Calculated properties

formula & space group & functional & result \\
\hline
CGaTiV & P-3m1, trigonal & r2SCAN & interband imaginary permittivity ε″ at 0.5 eV 50; interband imaginary permittivity ε″ at 0.75 eV 38; interband imaginary permittivity ε″ at 1 eV 27; interband imaginary permittivity ε″ at 1.25 eV 25; interband imaginary permittivity ε″ at 1.5 eV 22; interband imaginary permittivity ε″ at 2 eV 23 \\
Fe(H2PO4)2·2H2O & P2_1/c, monoclinic & r²SCAN+U+rVV10 & stiffness coefficient c44 37.6 GPa; stiffness coefficient c55 25.1 GPa; stiffness coefficient c66 23.6 GPa; stiffness coefficient c15 -12.3 GPa; stiffness coefficient c25 -6.6 GPa; stiffness coefficient c35 -19.0 GPa \\
Pt3AuBi8 & R-3 & r²SCAN+rVV10 & DOS at EF 0.34 per eV per atom \\
Ba3Ca2Sb4 & C2/m, monoclinic & r²SCAN+rVV10 & bare plasma frequency ωpl 0.49 eV; root-mean-square Fermi velocity 2.35 ×10⁵ m/s; resistivity–mean free path product (ρλ) 532 ×10⁻¹⁶ Ω m²; smallest intraband plasma frequency 0.15 eV; maximum plasma frequency 0.71 eV; resistivity–mean free path product along the best axis 296 ×10⁻¹⁶ Ω m² \\